Computed values

monoclinic Mg4TeSeCl4 in #12; r²SCAN+D4 (remark: doubtful: it includes the strain energy of another functional's geometry); formation energy: -1.75 eV per atom